An O atom (bonded to 2 In and 2 Ga; to 1 In and 2 Ga without the defect; 3.53 Å from the defect) at an O vacancy (charge +2; the missing O was bonded to 2 In, 1 Ga and 1 Zn; nearest metals In at 2.0 Å, Zn at 2.1 Å, Ga at 2.3 Å, In at 2.8 Å and In at 2.8 Å) in amorphous InGaZnO4 cooled from the melt at 3 K/ps was studied in r2SCAN meta-GGA (remark: such values missed their lab check; a learned potential made the glass; includes a lasting rearrangement of the glass), where its quadrupole coupling C_Q of ¹⁷O equals -2.40 MHz and its field-gradient asymmetry η equals 0.53.
Within GGA-PBEsol, Zr2Be17 [R-3m] (r2SCAN structure) is found to have a ballistic conductance per area (across the (0001) plane) of 0.421 ×10¹⁵ S/m², a ballistic conductance per area (across the (10-10) plane) of 0.406 ×10¹⁵ S/m², a ballistic conductance per area (across the (11-20) plane) of 0.396 ×10¹⁵ S/m² and a ballistic conductance per area (across the (10-11) plane) of 0.408 ×10¹⁵ S/m².